When n-type conduction in ZrP2S6 (P42/m, no. 84) is calculated with HSE06 + spin-orbit coupling, the Seebeck coefficient at 900 K and a carrier concentration of 1e+18 cm⁻³ is -638 μV/K, the Seebeck coefficient at 900 K and a carrier concentration of 1e+19 cm⁻³ is -441 μV/K, the Seebeck coefficient at 900 K and a carrier concentration of 1e+20 cm⁻³ is -252 μV/K and the Seebeck coefficient at 900 K and a carrier concentration of 1e+21 cm⁻³ is -106 μV/K.